Mg2In2Te5 (P-3m1, No. 164) by r2SCAN → calculated density 5.08 g/cm3, formation energy with respect to competing phases 32 meV per atom, atomisation energy per atom 2.88 eV per atom